Computed values

According to r²SCAN, intermetallic Co3Rh2Pd4 [Cmcm] has an energy of formation of 0.04 eV per atom.
According to r2SCAN+rVV10, KAgMgSnO4 [P21/c] has an energy of formation of -1.87 eV per atom.
According to r2SCAN+U, CaPbV2O8 (calcium lead vanadium oxide) [C2] has an energy of formation of -2.22 eV per atom.
According to r2SCAN+rVV10, Na8Ta2WSe12 (sodium tantalum tungsten selenide) [Cc] has an energy of formation of -1.03 eV per atom.
At the r²SCAN level, Bi2IrO6 (bismuth iridium oxide) [P42/mnm] shows an energy of formation of -1.01 eV per atom.
At the r2SCAN+rVV10 level, Al2GeSiS6 [Cc] shows an energy of formation of -0.86 eV per atom.
According to r²SCAN, Ag6Re2O8TeSe [P21] has an energy of formation of -0.94 eV per atom.
At the r2SCAN+rVV10 level, TlGaSiSe4 [I222] shows an energy of formation of -0.62 eV per atom.